Crystal & Symmetry & Functional & Incompressibility [GPa] \\
\hline
TaNb$_2$Co$_6$Ga$_3$ & Immm, orthorhombic & MACE-MPA-0 (machine-learned potential) & 216 \\
ZrIrGe & P$\bar{6}$2m, hexagonal & PBEsol & 211 \\
CaSc$_2$O$_4$ (calcium scandate) & Fd$\bar{3}$m, cubic & rigid-ion Morse (force field) & 150 \\
Cd$_2$La$_2$CuAgP$_4$ & Cm, monoclinic & MACE-MPA-0 (machine-learned potential) & 76 \\
Pt$_3$S$_2$O$_2$Te$_2$ & Cm, monoclinic & r²SCAN & 54 \\
Ba2SrAs2 & P-3m1 & LDA & 37 \\
Cs$_2$TlInCl$_4$ & P2/m, monoclinic & PET-OMat-S (machine-learned potential) & 15 \\
GaSeBr & P21/m & rVV10 & 18 \\
Pb$_3$CdS$_4$ & C2/m, monoclinic & PBEsol & 63 \\
RhIn$_2$ & Fm$\bar{3}$m, cubic & BEEF-vdW & 83 \\
Hf$_2$PtS$_4$Se$_2$ & P3m1, trigonal & rVV10 & 41 \\
Ga$_3$InNAs$_3$ & Amm2, orthorhombic & PBEsol & 70 \\
ScTeH & P-6m2 & HSE06 & 83 \\
VAu$_5$ & P2/m, monoclinic & SevenNet-l3i5 (machine-learned potential) & 128 \\
ordered In$_{0.6}$Al$_{0.4}$P & I$\bar{4}$m2, tetragonal & PET-OMAD-S (machine-learned potential) & 72 \\
Sr$_2$Cu$_2$Ga & Immm, orthorhombic & PET-OMAD-S (machine-learned potential) & 32 \\